r²SCAN gives Mg2PdPt (space group I4/mmm) a bulk modulus B0 of 121 GPa.

r²SCAN+U predicts that monoclinic wolframite-type CuWO4 has a bulk modulus B0 of 151 GPa. In the lab, CuWO4 (P-1) shows a bulk modulus of 139 GPa.

r²SCAN+rVV10 gives W9Se13S17 (space group P1) a bulk modulus B0 of 35 GPa.

r²SCAN gives YCu2 (space group Imma) a bulk modulus B0 of 87 GPa.